First-principles data

compound; space group; functional; ρ [g/cm^3]; signed distance to the hull of all other phases (positive above) [meV per atom]; cohesive energy Ec [eV/atom]; DOS at EF [per eV per atom]; measured
CoSb2; Pa-3; GGA-PBE; 8.16; 154; 3.48; 1.05; CoSb2 (P21/c): density = 8.34 g/cm³ (300 K)
EuMoCN; R3m, No. 160; GGA-PBE; 9.04; 265; 5.65; 0.51; -